DFT results

Ga4Al2N5P [R3] by PBEsol+D3(BJ) → calculated largest energy gap near the Fermi level 1.921 eV, calculated energy gap between occupied and unoccupied states 1.921 eV
delafossite YCuO2 [R-3m], substitutional cadmium on the copper site, 1 in 7 by r2SCAN+rVV10 → calculated largest energy gap near the Fermi level 1.386 eV, calculated energy gap between occupied and unoccupied states 0.046 eV; vs experiment: undoped YCuO2 (phase not stated): optical gap = 3.5 eV
BeCdSe2 [P-4m2], neutral Cd vacancy, 32-atom cell by DFT-HSE06 → calculated largest energy gap near the Fermi level 1.693 eV, calculated energy gap between occupied and unoccupied states 0.557 eV, net spin magnetization integrated over the cell 1.998 Bohr magnetons, largest single-site spin moment (m_max) 0.270 Bohr magnetons
MgAl2Se4 [P-42m], Ga substituting for Al, 1 in 8 by evGW0@PBEsol → calculated largest energy gap near the Fermi level 3.079 eV, calculated energy gap between occupied and unoccupied states 3.079 eV
Y3Sc2AlN6 [C2/m], neutral Y vacancy (site 1 of 2), 36-atom cell by DFT-r2SCAN (remark: doubtful: the moment doesn't fit the electron count, so bands are partly filled on this k-mesh) → calculated largest energy gap near the Fermi level 0.882 eV, calculated energy gap between occupied and unoccupied states 0.000 eV
NaAg3TiSe4 [P-43m] by r2SCAN0 → calculated largest energy gap near the Fermi level 3.074 eV, calculated energy gap between occupied and unoccupied states 3.074 eV
Mo2 O8 Zr1 [C2/m] by DFT-HSE06 → calculated largest energy gap near the Fermi level 4.291 eV, calculated energy gap between occupied and unoccupied states 4.291 eV
As2 Se3 [C2/m], substitutional gallium on the arsenic site (3-fold site), 1 in 12 by DD-RSH-CAM → calculated largest energy gap near the Fermi level 1.129 eV, calculated energy gap between occupied and unoccupied states 1.129 eV; vs experiment: undoped As2 Se3 (amorphous): optical gap = 1.76 eV (300 K, liquid quenched)